First-principles data

At the r2SCAN+D3(BJ) level, V2MoTe6 (space group C2/m) shows a cell length a of 17.18 Å, a unit cell dimension b of 3.550 Å, a lattice constant c of 7.982 Å, a ρ of 7.098 g/cm3, an avg. NN distance rNN of 2.622 Å and a ∠(a, c) of the conventional cell of 112.2 °.

According to r²SCAN, In₂Ag₂Ba (space group P4/nmm) has a cell length a of 4.841 Å, a lattice constant c of 11.53 Å, a ρ of 7.165 g/cm3, an avg. NN distance rNN of 2.994 Å and a closest atom–atom distance of 2.794 Å.

At the r²SCAN level, Nb₂TiSi₂ (space group P4/mbm) shows a cell length a of 6.667 Å and a lattice constant c of 3.494 Å.

At the r2SCAN+rVV10 level, MoWV₂Te₈ (space group P3m1) shows a cell length a of 3.573 Å and a lattice constant c of 28.13 Å.

In the lab, Zr2S3 (phase not stated) shows a density of 4.29 g/cm³. According to r²SCAN, Zr₂S₃ (space group C2/m) has a cell length a of 6.291 Å, a unit cell dimension b of 10.90 Å, a lattice constant c of 6.345 Å, a ρ of 4.508 g/cm3, an avg. NN distance rNN of 2.543 Å and a ∠(a, c) of the conventional cell of 109.3 °.

At the r2SCAN+D3(BJ) level, the Cu_Zn defect in ZnCdI₄ (space group P-4m2) (1 in 4) shows a cell length a of 4.224 Å, a lattice constant c of 12.78 Å, an average distance from the dopant site to its 4 nearest neighbors of 2.594 Å and a change in average atomic volume of -1.319 %.

At the r2SCAN+D3(BJ) level, the I_Se defect (site 1 of 4) in MoTaS₂Se₂ (space group P3m1) (1 in 12) shows a cell length a of 3.324 Å, a lattice constant c of 25.15 Å, an average distance from the dopant site to its 3 nearest neighbors of 2.761 Å and a change in average atomic volume of 0.445 %.

At the HSE level, H₆AlO₄I (space group C2/c) shows a cell length a of 9.568 Å, a unit cell dimension b of 14.07 Å and a lattice constant c of 5.207 Å.